First-principles data

Within HSE06 on r2SCAN geometries, a Ga atom (bonded to 4 O at 1.83 to 1.91 Å) (the 2nd highest in coupling of 3 such) in amorphous In-Ga-Zn-O (In:Ga:Zn = 1:4:1) (defect-free, quenched sample 8) (remark: such values missed their lab check; a learned potential made the glass) is found to have a NQCC C_Q for Ga-71 of 11.3 MHz.
Within r2SCAN+rVV10, a single Cl atom adsorbed on the bare Ta-terminated θ-TaN(0001) surface (remark: this method missed its lab check on barriers; the program warned about an electronic state; the slab's magnetism may be an artefact) is found to have a minimum activation energy for surface diffusion by hopping of 0.500 eV.
Within transition-state theory with Eckart tunneling on CCSD(T)//ωB97X-D3(BJ), gas-phase protolytic ligand exchange between In(CH3)3 and CH3CH(CH3)OH forming In(CH3CH(CH3)O)(CH3)2 and CH4 (remark: the same calculation in ωB97M-V missed its lab check on rates; its basis overbinds saddles with such heavy atoms, so the barrier is probably too low) is found to have a log10 k_HPL at 100 °C (k in cm³/molecule/s) of -18.7, a log10 k_HPL at 200 °C (k in cm³/molecule/s) of -18.1, a log10 k_HPL at 300 °C (k in cm³/molecule/s) of -17.7 and a log10 k_HPL at 400 °C (k in cm³/molecule/s) of -17.3.
Within r2SCAN-D4/SMD//B3LYP-D4, the aqueous cleavage of the Si-O bond of Si(OH)2F-OSi(OH)3 (a cluster model of SiO2) by HF2⁻ (2 further explicit waters, etchant at 1 mol/L, associative path) (remark: this method missed its lab check) is found to have a ΔGRC relative to isolated reactants (T = 25 °C) of -23.2 kJ mol⁻¹, a ΔG of TS1 for Si-F bond formation at 25 °C with respect to the separate reactants of 8.0 kJ mol⁻¹, a Gibbs free energy change for forming the intermediate adduct from the separated reactants at 25 °C of -6.8 kJ mol⁻¹, a Gibbs free energy of TS2 (Si–O bond cleavage with H transfer) relative to the separated reactants at 25 °C of 18.4 kJ mol⁻¹ and a G_rel of the product complex (25 °C, reference: infinitely separated reactants) of -22.7 kJ mol⁻¹.